First-principles data

1. bixbyite In2O3 (No. 206), vanadium replacing In, charge +1, spin 1/2, on the In site with 6 O at a mean 2.19 Å, about C2 symmetry, nucleus: In with 6 O at 2.17 to 2.27 Å, 3.78 Å from the atom with the most spin, mean of 2 alike: r2SCAN on HSE06 geometries ¹¹⁵In nuclear quadrupole coupling constant 152 MHz, spin density integrated over the atom's Voronoi cell 0.001 electrons